monoclinic YSc2Al2N5 (Cm, No. 8)
functional: r²SCAN
Al–neighbour distance averaged over the 6 closest atoms: 2.156 Å

orthorhombic AlIn3O4Cl4 (Fmm2, No. 42)
functional: r2SCAN+D3(BJ)
Al–neighbour distance averaged over the 6 closest atoms: 2.096 Å